Ru2CoPtAl4 (Cmmm) / MACE-MPA-0 (machine-learned potential) / lowest q = 0 optical phonon frequency ν<sub>opt</sub> (minus sign if imaginary) 100.2 cm-1
Cu2O (Pn-3m), -1.5% uniaxial strain along [111] / PBE / lowest q = 0 optical phonon frequency ν<sub>opt</sub> (minus sign if imaginary) 68.28 cm-1
GeHf<sub>2</sub>O<sub>6</sub> (C222, No. 21) / PBE / lowest q = 0 optical phonon frequency ν<sub>opt</sub> (minus sign if imaginary) -60.41 cm-1
rutile-type RuO<sub>2</sub>, uniaxial strain ε = -1% along [001] / PBEsol / lowest q = 0 optical phonon frequency ν<sub>opt</sub> (minus sign if imaginary) 174.9 cm-1
Mn<sub>4</sub>C<sub>2</sub>AsCl (P-6m2, No. 187) / SevenNet-0 (machine-learned potential) / lowest q = 0 optical phonon frequency ν<sub>opt</sub> (minus sign if imaginary) -78.82 cm-1
rhombohedral Al<sub>4</sub>C<sub>3</sub>, (0001) in-plane biaxial strain of +4.5% / revPBE / lowest q = 0 optical phonon frequency ν<sub>opt</sub> (minus sign if imaginary) 167.1 cm-1
PdCoFe<sub>2</sub> (P4/mmm, No. 123) / PET-OMat-S (machine-learned potential) / lowest q = 0 optical phonon frequency ν<sub>opt</sub> (minus sign if imaginary) 125.5 cm-1
SnTiCa<sub>2</sub>O<sub>6</sub> (Amm2, No. 38) / rigid-ion Morse (force field) (remark: doubtful) / lowest q = 0 optical phonon frequency ν<sub>opt</sub> (minus sign if imaginary) 72.55 cm-1